Simulation summary

Crystal  System  Method  Remark  Infrared intensity (per cell, field normal to the surface) [km/mol]
trimethylsilylated α-cristobalite SiO2(101) (2.4 OSiMe3/nm², 2.4 OH/nm²)  band of the Hf-Cl stretch of Cl bonded to Hf (2 modes per cell) at the reacting site after the step O-H* + HfCl4 → O-HfCl3* + HCl, lateral cell size 1.6 nm²  rev-vdW-DF2  not checked against measurements; one of several forms of this termination; the product may have lower forms; less sure, as it couples to atoms that were held  1.9